First-principles data

According to r2SCAN molecular dynamics, the recoil ejection of ZnCl2 from the surface of a-InGaZnO4 with OH (reconstructed) + 6.9 HCl nm⁻² (kick along the outward normal to the group ZnCl2 as a whole, which has 2 Zn-Cl bonds to the surface and whose Zn lies 2.13 Å below the highest atom, 1.16 nm² cell at 0 K, one trajectory after a recoil of 2.843 eV) (remark: may be off, as the trajectory didn't conserve energy well; a learned potential made the glass) has a force pulling the ZnCl2 back (at 343.3 fs) of 0.00 eV/Å.